DFT results

r²SCAN run on Pt3PdNi4 [Pmm2] finished: E_f = -0.04 eV atom⁻¹
PET-MAD-S 1.6 (machine-learned potential) run on AgGeSeF [P4/nmm] finished: E_f = -0.73 eV atom⁻¹
PBEsol run on USn2 [Cmmm] finished: E_f = -0.07 eV atom⁻¹
PET-OMAD-S+D3(BJ) (machine-learned potential) run on ordered In0.5Ga1.5Se2Te [Cm] finished: E_f = -0.38 eV atom⁻¹